Calculations on C on O's site in tetragonal BaTiO3 [P4mm] (on the 2c site with 2 Ti neighbours at a mean 1.99 Å) with HSE06 (remark: the perfect host is probably unstable at 0 K) yield a shortest C–O bond length, q = +6 of 1.28 Å and a distance of the C atom from the lattice site, charge +6 of 2.52 Å.